{"formula": "YPd2Sn2", "sg": "P4/nmm", "xc": "r2SCAN", "interband ε2 (3 eV)": 9.3, "interband ε2 (5 eV)": 7.1}
{"formula": "Sc7Ir2S2", "sg": "Imm2, orthorhombic", "xc": "r2SCAN", "energy of formation [eV per atom]": -1.23}
{"formula": "WNi2", "sg": "Immm, orthorhombic", "xc": "r2SCAN", "bulk modulus [GPa]": 277}
{"formula": "Y2Rh3PdGe4", "sg": "P-4m2", "xc": "r2SCAN", "field gradient Vzz (Y) [×10²¹ V/m²]": 3.21, "field gradient's asymmetry (Y)": 0.18, "field gradient Vzz (Pd) [×10²¹ V/m²]": 2.08, "field gradient's asymmetry (Pd)": 0.00, "quadrupole coupling size (Pd) [MHz]": 33.1, "highest NQR line (Pd) [MHz]": 9.94}
{"formula": "Sr4AuIn3", "sg": "P4/mmm, tetragonal", "xc": "r2SCAN", "interband ε2 (3 eV)": 5.6, "interband ε2 (5 eV)": 4.3}
{"formula": "SrIrIn3Ga", "sg": "Pmma, orthorhombic", "xc": "r2SCAN", "reflectance (450 nm) [%]": 59, "reflectance (550 nm) [%]": 58, "reflectance (633 nm) [%]": 55, "reflectance (650 nm) [%]": 55}
{"formula": "RbLi2VSe4", "sg": "I-42m, tetragonal", "xc": "r2SCAN+rVV10", "nearest neighbours (V–Se) [Å]": 2.28, "nearest neighbours (Li–Se) [Å]": 2.67, "nearest neighbours (Rb–Se) [Å]": 3.34}
{"formula": "C15H10ClFO", "sg": "P-1, triclinic", "xc": "r2SCAN+rVV10", "theoretical least direct gap [eV]": 2.26}
{"formula": "Y2IrAu", "sg": "P4/mmm, tetragonal", "xc": "r2SCAN", "shear modulus [GPa]": 34.0, "Young's modulus [GPa]": 92.5, "Poisson ratio": 0.36, "density [g/cm³]": 10.9, "hydrostatic bulk modulus [GPa]": 111, "universal anisotropy index": 0.30}
{"formula": "NbRuRhGa", "sg": "F-43m", "xc": "r2SCAN", "states at the Fermi level [per eV per atom]": 0.63}
{"formula": "BaSm2Sc2O7", "sg": "P4_2/mnm, tetragonal", "xc": "r2SCAN", "nearest neighbours (Sc–O) [Å]": 2.06, "nearest neighbours (Sm–O) [Å]": 2.24, "nearest neighbours (Ba–O) [Å]": 2.73}
{"formula": "C22H28K2O14", "sg": "P-1", "xc": "r2SCAN+rVV10", "mean Bader charge (K) [e]": 0.89, "mean Bader charge (H) [e]": 0.39, "mean Bader charge (C) [e]": 0.22, "mean Bader charge (O) [e]": -1.26}